According to r²SCAN+rVV10, BaCu2ZrSe4 (I222) has a m_e* of 0.64 m_0.
According to r²SCAN+U, Na2CaVCl6 (R3) has a m_e* of 5.20 m_0.
At the r²SCAN+U level, Y3VO6 (R-3) shows a m_e* of 33.00 m_0.
At the r²SCAN+rVV10 level, Mo3Te2Se7Br10 (P-1) shows a m_e* of 4.40 m_0.
At the r2SCAN level, CaSe2O6 (P2_1/c) shows a m_e* of 2.70 m_0.
According to r2SCAN, AgNO3 (silver(I) nitrate) (R3m) has a m_e* of 0.96 m_0.
At the r²SCAN+U level, PbMn2SnO8 (Cmmm) shows a m_e* of 0.40 m_0.
At the r2SCAN level, Li4SrAs2 (R-3m) shows a m_e* of 0.43 m_0.
At the r2SCAN level, LiRhP4O12 (C2/c) shows a m_e* of 1.20 m_0.
At the r2SCAN level, Ba4SrSn5O15 (R-3m) shows a m_e* of 0.21 m_0.
According to r2SCAN, Rb2AgEuF6 (P-1) has a m_e* of 9.70 m_0.
According to r2SCAN, LaYO2(O2) (Cm) has a m_e* of 1.50 m_0.
At the r²SCAN+rVV10 level, NH4VO3 (Pbcm) shows a m_e* of 4.30 m_0.
At the r²SCAN+U+rVV10 level, Rb3Tl3CrBr8 (C2/m) shows a m_e* of 4.50 m_0.
According to r2SCAN, SrBi2O6 (P-31m) has a m_e* of 0.44 m_0.
According to r²SCAN+rVV10, C14H16N8O4Pt (P-1) has a m_e* of 7.00 m_0.
At the r²SCAN+U level, rhombohedral lanthanum cobalt manganese oxide shows a m_e* of 1.40 m_0.
According to r²SCAN+U, Rb2CoPdCl6 (R-3m) has a m_e* of 0.56 m_0.
According to r2SCAN, Ga7BN8 (Cm) has a m_e* of 0.24 m_0.
At the r²SCAN+rVV10 level, BaYCuTe3 (Cmcm) shows a m_e* of 0.51 m_0.
According to r²SCAN+rVV10, C10H4Ba2O9 (C2/c) has a m_e* of 2.40 m_0.
At the r²SCAN+rVV10 level, InAl2Sb3 (Cc) shows a m_e* of 0.22 m_0.
At the r2SCAN level, CaFeOSe (Pnma) shows a m_e* of 3.80 m_0.
According to r²SCAN+rVV10, USe2Cl2 (C2/m) has a m_e* of 13.00 m_0.
According to r²SCAN+rVV10, C10H10O3 (P-1) has a m_e* of 3.90 m_0.
At the r2SCAN level, Na6OSe2 (P-3m1) shows a m_e* of 0.26 m_0.
According to r2SCAN, thortveitite-type indium digermanate (C2/m) has a m_e* of 0.27 m_0.
At the r2SCAN level, Ba2BrF3 (P-3m1) shows a m_e* of 0.50 m_0.
According to r2SCAN, LiBaAgSiS4 (I-4) has a m_e* of 0.49 m_0.
At the r²SCAN+rVV10 level, Cu3P2Se8 (P-3m1) shows a m_e* of 5.70 m_0.
According to r²SCAN+rVV10, Cs4TeS (P4/mmm) has a m_e* of 0.38 m_0.
According to r2SCAN, Na3Sc3RuO8 (R-3m) has a m_e* of 15.00 m_0.